Simulation summary

- bare Si(100), with buckled dimers (p(2×2)), Cl atom (bonded to Ta; Cl-Ta 2.30 Å) of intact adsorbed TaCl5, coverage 0.85 per nm²: r2SCAN on r2SCAN+rVV10 geometries (remark: partly dissociated, with a bond stretched by over 18%; at best metastable, as a reacted form is lower) Cl Bader charge (ground state) -0.50 e
- (101) surface of α-cristobalite SiO2 with a single-silanol density of 4.9 nm⁻², Cl atom (in Cl3HfMgO; bonded to Hf) of the adsorbed product of the step Mg-O-H* + HfCl4 → Mg-O-HfCl3* + HCl (earlier: MgCp2 binds at O-H and loses Cp as CpH, then H2O replaces the grafted group's Cp with OH, releasing CpH), adsorbed at an areal density of 0.61/nm²: r2SCAN on r2SCAN+rVV10 geometries (remark: the product may have lower forms) Cl Bader charge (ground state) -0.63 e, Bader atomic charge q(Cl) in the core-hole final state, hole charge counted 0.11 e, Bader electrons gained by the adsorbate upon core-hole creation (overestimates the charge transfer) 0.05
- amorphous HfO2 with 6.7 OH groups/nm², Cl atom (bonded to Ta; accepting an H bond from O; one of 3 alike) of intact adsorbed TaCl5, adsorbed at an areal density of 0.84/nm²: r2SCAN on r2SCAN+rVV10 geometries (remark: one small patch, and a learned potential made the glass; a bond of the surface opens) Cl Bader charge (ground state) -0.62 e, Bader atomic charge q(Cl) in the core-hole final state, hole charge counted 0.06 e, Bader electrons gained by the adsorbate upon core-hole creation (overestimates the charge transfer) 0.13, CLS_max − CLS_min for Cl 2p3/2 over like atoms (initial state) 0.24 eV
- pristine am-Al2O3 surface, Cl atom (in Cl3Hf; bonded to Hf; Cl-Hf 2.35 Å) of reacted HfCl4 (split into Cl3Hf (on Al and O) and Cl (on Al)), adsorbed at an areal density of 0.90/nm²: r2SCAN on r2SCAN+rVV10 geometries (remark: one small patch, and a learned potential made the glass; other products may be lower) Cl Bader charge (ground state) -0.61 e, Bader atomic charge q(Cl) in the core-hole final state, hole charge counted 0.10 e, Bader electrons gained by the adsorbate upon core-hole creation (overestimates the charge transfer) 0.17
- Ir(111) with a quarter monolayer of O adsorbed at fcc hollows in a (2×2) pattern, Cl atom (bonded to 2 Ir of the surface) of reacted Cl2 (split into 2 × Cl (on Ir)), adsorbed at an areal density of 0.98/nm²: r2SCAN on r2SCAN+rVV10 geometries (remark: other products may be lower) Cl Bader charge (ground state) -0.34 e, Bader atomic charge q(Cl) in the core-hole final state, hole charge counted 0.04 e, Bader electrons gained by the adsorbate upon core-hole creation (overestimates the charge transfer) 0.65